Formula  System  Method  Remark  Final-state energy relative to the isolated neutral dangling bond and gas-phase NH₃ [eV]
threefold-coordinated Si atom bonded to two O and one Si near the interface of SiO₂ on Si₀.₇₅Ge₀.₂₅(110) strained to the in-plane lattice constant of Si  1.4 Å into the amorphous SiO2 from interface 1, total charge 0, reaction: Si• + NH3 → Si-NH2 + H  r2SCAN  one path at one site in one model; the released atom ends up bonded, not free; an end point may not be fully relaxed; the path dips below its end; not checked against measurements  -0.28
Si4O5N2 on Si(001)  Si dangling bond (backed by three Si, a model of the Pb1 centre) near the interface, 1.0 Å into the Si from interface 2, total charge 0, reaction: Si• + NH3 → Si-NH2 + H  r²SCAN+rVV10  one path at one site in one model; the bonds that change differ from those named; the released atom ends up bonded, not free; not checked against measurements  0.25